{"compound": "C atom adsorbed on the Al/Co-terminated (110) surface of CoAl", "method": "rev-vdW-DF2", "remark": "this method missed its lab check", "formation energy (against CH4(g) and H2(g)) [eV]": 1.65}
{"compound": "interstitial fluorine in amorphous indium zinc oxide (In:Zn = 1:1)", "system": "averaged over sites, Fermi level at E_C, chemical potential from ½F₂", "method": "DFT (r2SCAN)", "remark": "a learned potential made the glass; not checked against measurements", "formation energy (charge -1) [eV]": -2.87}
{"compound": "atomic H adsorbed on Al/Sc-terminated Al3Sc(111) precovered with 16.4 Al per nm²", "system": "1.16 nm² cell", "method": "optB88-vdW//rev-vdW-DF2", "remark": "the same calculation in rev-vdW-DF2 missed its lab check on clean surfaces; the surface itself rearranges", "formation energy (against H2(g)) [eV]": -0.45, "change in adsorption energy from the clean surface (positive if weaker) [eV]": -0.02}
{"compound": "CH₃C(CH₂)NC adsorbed on the Si-precovered (13.0 nm⁻²), Ni/Si-terminated (111) surface of NiSi", "system": "slab area 1.16 × 10⁻¹⁴ cm² per cell", "method": "rev-vdW-DF2", "remark": "this method missed its lab check on clean surfaces; the surface itself rearranges", "formation energy (against CH4(g), NH3(g) and H2(g)) [eV]": 4.64, "change in adsorption energy from the clean surface (positive if weaker) [eV]": 0.67}
{"compound": "interstitial oxygen in amorphous InGaZnO₄ quenched at 3 K/ps", "system": "where, in charge state 0, a peroxide bond joins an O bound to Zn (2.05 Å) and In (2.24, 2.26 Å) with an O bound to In (2.13, 2.17 Å), E_F at the conduction band bottom, referenced to half the energy of O₂", "method": "hybrid DFT (HSE06)", "remark": "a learned potential made the glass; not checked against measurements, and a related check on crystals missed; a single hole may be bound too weakly; one site in one model; includes a lasting rearrangement of the glass", "formation energy (charge -1) [eV]": 0.61}
{"compound": "Ti(cyclo[CCHCHCHCH]) adsorbed on Si-terminated C54-TiSi2(111) precovered with 2.2 Ti(Cp) per nm²", "system": "slab area 1.82 × 10⁻¹⁴ cm² per cell", "method": "r²SCAN+rVV10//rev-vdW-DF2", "remark": "the same calculation in rev-vdW-DF2 missed its lab check on clean surfaces", "formation energy (against Ti(s), CH4(g) and H2(g)) [eV]": 5.37}
{"compound": "N on O's site in amorphous In-Ga-Zn oxide (In:Ga:Zn = 1:4:1)", "system": "at an O site originally bonded to Ga at 1.82 Å, Zn at 1.96 Å, In at 2.08 Å, Fermi level at the conduction band minimum, against ½N2 and ½O2", "method": "DFT (r2SCAN)", "remark": "a learned potential made the glass; not checked against measurements, and a related check on crystals missed; one site in one model", "formation energy (charge +1) [eV]": 5.96, "formation energy (charge -1) [eV]": 4.23}
{"compound": "one added water molecule (whole or as two hydroxyls) in amorphous In-Zn oxide (In:Zn = 5:1)", "system": "at a site beside a void where it rests at charge 0 as two hydroxyls, with O bonded to In at 2.25 Å, In at 2.33 Å, In at 2.36 Å, and O bonded to In at 2.18 Å, In at 2.28 Å, In at 2.35 Å, Fermi level at the conduction band minimum, against water vapour", "method": "hybrid DFT (HSE06)", "remark": "a learned potential made the glass; not checked against measurements, and a related check on crystals missed; without dispersion; one site in one model", "formation energy (charge 0) [eV]": -1.37}
{"compound": "cyclo[C(C(C)(CH2))CHCHC(CH2)CHCH] adsorbed on Ru(0001)", "method": "optB88-vdW//rev-vdW-DF2", "remark": "the same calculation in rev-vdW-DF2 missed its lab check", "formation energy (against CH4(g) and H2(g)) [eV]": 7.99}
{"compound": "Al(CH3)2ClF adsorbed on Al/Ir-terminated IrAl(110)", "method": "optB88-vdW//rev-vdW-DF2", "remark": "the same calculation in rev-vdW-DF2 missed its lab check; some starts fell apart, so it may be short-lived", "formation energy (against Al(s), CH4(g), HCl(g), HF(g) and H2(g)) [eV]": -2.94}
{"compound": "MoO₂(NH₃)Br on Mo/N-terminated β-Mo₂N(001)", "method": "rev-vdW-DF2", "remark": "this method missed its lab check", "formation energy (against Mo(s), HBr(g), NH3(g), H2O(g) and H2(g)) [eV]": -4.96}
{"compound": "Mo(CO)₂/Mo(321) adsorption system", "method": "RPBE//rev-vdW-DF2", "remark": "the same calculation in rev-vdW-DF2 missed its lab check", "formation energy (against Mo(s), CH4(g), H2O(g) and H2(g)) [eV]": 2.34}